Co2LuLaSi2 (Imma), +1.2% [100] uniaxial strain | PET-OMat-S (machine-learned potential) (remark: doubtful: it relaxed to a cell whose proportions differ from the given one's by over 8%; without LO-TO splitting) | highest-frequency Γ mode without LO–TO splitting: 355 1/cm
Cr7Nb (I4/mmm) | PBEsol (remark: without LO-TO splitting) | highest-frequency Γ mode without LO–TO splitting: 331 1/cm
K3CsCl4 (Cmmm), ε_biax = +3% in the (010) plane | PBEsol (remark: without LO-TO splitting) | highest-frequency Γ mode without LO–TO splitting: 160 1/cm
HfWMo2S8 (C2) | r2SCAN+rVV10 (remark: without LO-TO splitting) | highest-frequency Γ mode without LO–TO splitting: 402 1/cm
cobalt phosphoselenide (CoPSe) (P213) | PBEsol (remark: without LO-TO splitting) | highest-frequency Γ mode without LO–TO splitting: 392 1/cm
TaNbV4 (F-43m) | PET-OMat-S (machine-learned potential) (remark: without LO-TO splitting) | highest-frequency Γ mode without LO–TO splitting: 346 1/cm
Al4Se3S3 (Cm), ε = +1% along [001], all other strain components zero | PET-OMAD-S+D3(BJ) (machine-learned potential) (remark: without LO-TO splitting) | highest-frequency Γ mode without LO–TO splitting: 499 1/cm
orthorhombic platinum monogermanide, ε_biax = +1.5% in the (100) plane | PBEsol (remark: without LO-TO splitting) | highest-frequency Γ mode without LO–TO splitting: 247 1/cm
YInSc3N5 (Imm2) | PBE0 (remark: without LO-TO splitting) | highest-frequency Γ mode without LO–TO splitting: 643 1/cm
YRbS2 (P63/mmc), ε_biax = +2.25% in the (10-10) plane | PBEsol (remark: without LO-TO splitting) | highest-frequency Γ mode without LO–TO splitting: 302 1/cm
AlSc2N3 (C2/m) | PET-OMAD-S (machine-learned potential) (remark: without LO-TO splitting) | highest-frequency Γ mode without LO–TO splitting: 744 1/cm
Be2SSe (I-42d), P = 15 GPa | PBEsol (remark: without LO-TO splitting) | highest-frequency Γ mode without LO–TO splitting: 728 1/cm